Q: What does r²SCAN give for Mo₅Ta₂Ti (I4/mmm)?
A: The density is 11.44 g/cm³, the mean distance to the nearest neighbour is 2.757 Å, the lattice constant a is 6.366 Å, the lattice constant c is 6.371 Å and the mean distance from the Mo site to its 8 nearest neighbours is 2.757 Å.